DFT results

SrV2O6 [I4/mmm] was studied in r²SCAN+rVV10, where its net magnetization equals 0.00 μB per atom. Ti5MnFe4Pt2 [P4/mmm] was studied in DFT-PBE, where its net magnetization equals 0.00 μB per atom.